DFT results

| compound | symmetry | system | theory | remark | result |
|---|---|---|---|---|---|
| MoB-type tungsten monoboride | - | -1% strain applied along the [110] axis | DFT (PBEsol) | doubtful: the average over energy may be far from the value at the Fermi level itself, and can even change the other way | DOS within ~0.2 eV of E$_{F}$ 0.300 states/eV per atom |
| MoCr$_{3}$O$_{8}$ | Cmmm, No. 65 | at p = 3 GPa | DFT (PBE) | - | a-axis length 6.355 angstrom; length of lattice vector b 6.458 angstrom; cell length c 5.906 angstrom; ρ$_{calc}$ 5.206 g/cc; average distance from each atom to its closest neighbor 1.924 angstrom; shortest O nearest-neighbour distance 1.909 angstrom |